Compound & Space group & Case & Functional & Remark & Result \\
\hline
CdZn5O6 & P3m1, #156 & neutral missing Zn atom (site 3 of 5), calculated in a cell of 36 atoms & PBE & - & mean outward relaxation of the nearest neighbours around the defect 0.305 Å; max. displacement of host atoms 0.366 Å \\
In2GaP2Bi & P3m1 & Si substituting for Bi, 1 in 4 & PET-OMat-S (machine-learned potential) & - & ΔE_sub 0.15 eV \\
NiCu2 & Immm, #71 & - & r2SCAN & doubtful & density of states N(E) averaged over approximately EF ± 0.4 eV 0.733 states/eV per atom \\
ZrTiSn2 & Pmn21 & (100) surface, 6.3 Å film & r2SCAN & - & calculated band gap 0.00 eV \\
(10-10)-oriented wurtzite SiGe surface & P6_3mc, #186 & 6.8 Å thick hydrogen-passivated film & PBE & - & electron affinity 3.51 eV \\
LaGaTe3 & P3m1, #156 & neutral antisite Te on the Ga sublattice, calculated in a cell of 35 atoms & PBE+D3(BJ) & - & calculated occupied-unoccupied gap 0.092 eV \\
BiSbSeTe2 & R3m, #160 & nanosheet, 2-layer-thick film & HSE06@PBE & - & calculated band gap 0.67 eV \\
(100)-oriented LaCu2Sn2 surface & P4/nmm, #129 & 4.5 Å thick layer & PET-MAD-S 1.6 (machine-learned potential) & - & surface energy per unit area 0.97 J m-2 \\
(001)-oriented marcasite-type CoTe2 surface & - & 9.8 Å thick layer & PBE & - & electron spin polarization in an energy window around EF 8.19 %; maximum local spin moment 0.242 Bohr magnetons \\
Li2HfF6 & P-31m & neutral Li vacancy, 27-atom cell, from the pure elements & PBE & - & formation energy 7.29 eV \\
Ba4Ru2TaNbO12 & I4/mmm, #139 & - & r2SCAN & doubtful: it includes the strain energy of another functional's geometry & enthalpy of formation -2.73 eV atom⁻¹ \\
InTe & P6_3/mmc, #194 & nanosheet, 3-layer-thick film & PBE+D2 & - & VBM depth below vacuum 4.90 eV \\